* InGaN2 (P3m1), -1.5% uniaxial strain along [1-100]: GFN1-xTB (tight binding) E_strained − E_unstrained 1.085 meV atom⁻¹, tension-positive uniaxial stress -1.567 GPa